Computed values

Calculations on the H_i-Ag_Zn associate in sphalerite (ZnS) (charge 0, C3v symmetry, local vibrational mode: the highest of 4, mainly a stretch of S-H) with PBEsol at r2SCAN's lattice yield a vibrational wavenumber in the harmonic approximation using a cell with 64 sites and a single k point of 2191 cm-1.
With rev-vdW-DF2, we obtain for the band of the O-H stretch of OH bonded to Hf (one mode per cell) at the reacting site before the step O-H* + InMe3 → O-InMe2* + CH4 on hydroxylated m-HfO2(-111) surface (OH coverage: 2.3 nm⁻² terminal, 2.3 nm⁻² bridging) (in-plane cell area of 1.3 nm²) (remark: such values missed their lab check in r2SCAN+rVV10) a harmonic wavenumber of 3684 cm-1.
With GGA-PBEsol, we obtain for the band of the antisymmetric Si-O stretch of O bonded to two Si (one mode per cell) at the reacting site before the step O-SiMe3* + SiH2(NEt2)2 → O-SiH2(NEt2)* + SiMe3(NEt2) (earlier: SiMe3(NMe2) binds at O-H and loses NMe2 as HNMe2) on (101) surface of α-cristobalite SiO2 with 4.9 Q³ silanols/nm² (in-plane cell area of 1.6 nm²) (remark: such values missed their lab check in r2SCAN+rVV10) a harmonic wavenumber of 1055 cm-1.
Calculations on the band of the C-C stretch of CH3 bonded to C (mixed with the skeletal bend at SiH2 bonded to N and O; bend of OH bonded to Ga and In; the 4th highest in wavenumber of 4 such; one mode per cell) at the reacting site before the step O-SiH2(NHtBu)* + H2O → O-SiH2(OH)* + tBuNH2 (earlier: SiH2(NHtBu)2 binds at O-H and loses NHtBu as tBuNH2) on amorphous InGaZnO4 with 6.9 OH per nm² (1.2 nm² cell) with GGA-PBEsol (remark: such values missed their lab check in r2SCAN+rVV10; one small patch, and a learned potential made the glass) yield a harmonic wavenumber of 745 cm-1.